crystal & symmetry & theory & remark & energy relative to the composition-weighted average of GaAl$_{2}$PAs$_{2}$ and GaAl$_{2}$SbAs$_{2}$ in their I$\bar{4}$m2 forms [meV atom⁻¹] \\
\hline
Al$_{4}$Ga$_{2}$SbPAs$_{4}$ & C222 & r2SCAN & doubtful: it includes the strain energy of another functional's geometry & 4.057 \\